| formula | case | theory | remark | lattice thermal conductivity at 300 K with a boundary scattering length of 20 nm [W m⁻¹ K⁻¹] | lattice thermal conductivity at 300 K with a boundary scattering length of 100 nm [W m⁻¹ K⁻¹] | lattice thermal conductivity at 300 K with a boundary scattering length of 1000 nm [W m⁻¹ K⁻¹] |
|---|---|---|---|---|---|---|
| 3C-carborundum | Zr substitutional on C, charge +2, Zr relaxed off the site, like an interstitial beside a vacancy, no free-carrier scattering, 1e20 defects/cm³ | HSE06 (partly with r2SCAN force constants) + T-matrix and Boltzmann transport | the same calculation in r2SCAN missed its lab check on dopants that give free carriers; the defect's scattering is probably a little low; may not be converged in the phonon mesh; from a small supercell, whose images affect the defect strongly | 23.9 | 42.7 | 65.0 |